Compound	Space group	System	Theory	Remark	Electron affinity χ [eV]	measured
ordered InSe0.5S0.5	P63mc	two-dimensional (2D) nanosheet, 2-layer slab	PW91	doubtful	4.62	-
TlRbTe (010)	Pnma	7.7 Å thick	r2SCAN+D3(BJ)	-	2.60	-
B2NP	P3m1	(11-20) surface, 8.6 Å film	DFT-PBE	-	3.90	-
ordered Ge0.5Si0.5O2 (001)	P-421m	5.6 Å thick	DFT-PBEsol	-	5.24	-
CdPbSSe (11-20)	P3m1	8.1 Å thick	r2SCAN+rVV10	-	3.88	-
Zn2HgMgS4 (11-20)	P3m1	7.8 Å thick	HSE06@PBE	-	3.79	-
ZnSrBaAs2 (11-20)	P3m1	6.6 Å thick	DFT-PBEsol	-	2.87	-
PbSnTe3	R3m	(11-20) surface, 4.3 Å film	optB88-vdW	-	4.93	-
In2O3	Pbcn	(010) surface, 5.5 Å film	DFT-r2SCAN	-	5.41	In2O3 (Ia-3): electron affinity 4.5 eV
γ-GaSe	R3m	sheet, 2 layers	rev-vdW-DF2	-	4.32	GaSe (phase not stated): electron affinity 3.35 eV
lithium aluminum oxide (001)	P41212	4.7 Å thick	LAK	-	2.42	-
BiSb3Se2Te3S	-	sheet	DFT-PBE	doubtful	4.35	-
theta-aluminum oxide (100)	C2/m	17.4 Å thick	DFT-r2SCAN	-	1.89	Al2O3 (phase not stated): electron affinity 1 eV
monoclinic Li2ZrO3	C2/c	(010) surface, 4.5 Å film	HSE06@PBE	-	2.24	-
BN	Fmm2	sheet, 4 layers	rev-vdW-DF2	-	2.20	BN (cubic, F-43m): electron affinity -0.3 eV
CsCl-type CsH	Pm-3m	(110) surface, 13.6 Å film	DFT-r2SCAN	-	0.36	-